DFT (PBEsol) gives C40 TaSi2 (P6222) (remark: not checked against measurements) a total Fermi surface area, summed over both spins of 15.8 Å⁻², an average Fermi velocity of 4.94 ×10⁵ m/s and a N(EF) of 0.344 states/(eV atom). LAK predicts that orthorhombic BPd2 (Pnnm, orthorhombic) (remark: not checked against measurements) has a total Fermi surface area, summed over both spins of 25.3 Å⁻², an average Fermi velocity of 8.48 ×10⁵ m/s and a N(EF) of 0.255 states/(eV atom). LAK gives cubic Cu (Fm-3m, cubic) (remark: not checked against measurements) a total Fermi surface area, summed over both spins of 46.4 Å⁻², an average Fermi velocity of 11.6 ×10⁵ m/s and a N(EF) of 0.283 states/(eV atom). DFT (PBEsol) predicts that tetragonal LuPd2Si2 (I4/mmm, tetragonal) (remark: not checked against measurements) has a total Fermi surface area, summed over both spins of 28.4 Å⁻², an average Fermi velocity of 6.61 ×10⁵ m/s and a N(EF) of 0.453 states/(eV atom). TASK gives L12 Al3Lu (Pm-3m, cubic) (remark: not checked against measurements) a total Fermi surface area, summed over both spins of 22.2 Å⁻², an average Fermi velocity of 11.5 ×10⁵ m/s and a N(EF) of 0.236 states/(eV atom). hybrid DFT (HSE06) predicts that YNi2Ge2 (I4/mmm) (remark: not checked against measurements; this method has a lower state, which isn't used) has a total Fermi surface area, summed over both spins of 28.0 Å⁻², an average Fermi velocity of 7.37 ×10⁵ m/s and a N(EF) of 0.445 states/(eV atom). RPBE gives cubic Cu2HfIn (Fm-3m, cubic) (remark: not checked against measurements) a total Fermi surface area, summed over both spins of 23.8 Å⁻², an average Fermi velocity of 7.32 ×10⁵ m/s and a N(EF) of 0.343 states/(eV atom). hybrid DFT (HSE06) gives D022 Al3Nb (I4/mmm, tetragonal) (D022 structure) (remark: not checked against measurements) a total Fermi surface area, summed over both spins of 3.21 Å⁻², an average Fermi velocity of 5.29 ×10⁵ m/s and a N(EF) of 0.0825 states/(eV atom). TASK predicts that cubic AuGaLi2 (F-43m, cubic) (remark: not checked against measurements) has a total Fermi surface area, summed over both spins of 33.8 Å⁻², an average Fermi velocity of 12.0 ×10⁵ m/s and a N(EF) of 0.267 states/(eV atom). r²SCAN + SOC predicts that Li2PdIn (F-43m) (remark: not checked against measurements) has a total Fermi surface area, summed over both spins of 33.7 Å⁻², an average Fermi velocity of 9.87 ×10⁵ m/s and a N(EF) of 0.355 states/(eV atom). r²SCAN + SOC predicts that Ti3B4 (Immm) (remark: not checked against measurements) has a total Fermi surface area, summed over both spins of 21.8 Å⁻², an average Fermi velocity of 4.77 ×10⁵ m/s and a N(EF) of 0.297 states/(eV atom). r²SCAN + SOC gives orthorhombic Ca2MgPt2 (Immm, orthorhombic) (remark: not checked against measurements) a total Fermi surface area, summed over both spins of 19.4 Å⁻², an average Fermi velocity of 6.83 ×10⁵ m/s and a N(EF) of 0.425 states/(eV atom).